Calculated properties

## Tl3NbO4 (Pmn21)
HSE06 results
calculated band gap: 2.99 eV

## LiRhAl2 (Fm-3m)
r2SCAN results
formation energy: -0.74 eV per atom

## BeO₂Zn (Pna2₁, no. 33)
r2SCAN results
density: 4.89 g/cm³
energy above competing phases: 27 meV/atom
cohesive energy: 4.99 eV/atom

## BeCdS₂ (Pna2₁, no. 33)
r2SCAN results
volume: 19.1 Å³ per atom

## Sc2BiSb (R-3m)
r2SCAN results
bulk modulus: 67 GPa

## Pd₄₀Sc₇Sn₈V (I4/mmm, no. 139)
r2SCAN results
net magnetic moment: 0.00 μB per atom

## CaGa₂O₄ (Pna2₁, no. 33)
HSE06 results
calculated least direct gap: 4.87 eV
calculated band gap with spin-orbit coupling: 4.86 eV

## Al₄CN₃Ti₈ (P3̄m1, no. 164), (011̄1) surface
r2SCAN results
surface energy: 2.04 J/m²

## NiSc₃ (Pnma, no. 62)
r2SCAN results
formation energy: -0.26 eV per atom

## LiSi₈Y₇ (Pmmn, no. 59)
r2SCAN results
formation energy: -0.80 eV per atom

## BeNa₂Se₄Si (I4̄, no. 82), (100) surface
r2SCAN results
ionization potential: 6.17 eV

## Li₃Se₄Ta (C2/c, no. 15)
HSE06 results
calculated band gap: 1.74 eV

## LiO₃W (P2₁/c, no. 14)
HSE06 results
calculated least direct gap: 1.94 eV
calculated band gap with spin-orbit coupling: 1.87 eV

## B₄C₂SrTh (R3̄m, no. 166)
r2SCAN results
formation energy: -0.42 eV per atom

## As₂BeGe (Pna2₁, no. 33)
DD-RSH-CAM with spin-orbit coupling results
calculated band gap: 1.03 eV

## CaHg₂Pd₉ (R3̄m, no. 166)
r2SCAN results
net magnetic moment: 0.00 μB per atom